First-principles data

Compound  Case  Method  Remark  Lower limit of log10(uptake rate on TiN(100) / uptake rate on Si3N4) at 350 °C  Upper limit of log10 of the uptake rate on TiN(100) over that on Si3N4 at 350 °C
clean TiN(100) versus NH2/NH-terminated amorphous Si3N4 (4.3 and 4.3 nm⁻², respectively)  initial uptake of RuO4 with no inhibitor, P_prec = 10 Pa  transition-state theory on optB88-vdW//r2SCAN+rVV10 (no better than guessing on published processes)  r2SCAN+rVV10 missed its lab check on sticking probabilities; first steps on ideal surfaces, not a film's selectivity; one patch of a glass that a learned potential made; the limits are for a further step that takes 1 s or no time; the slab has a lower form; this approach missed its lab check on selectivity; uptake on TiN(100) may be too high  6.7  8.4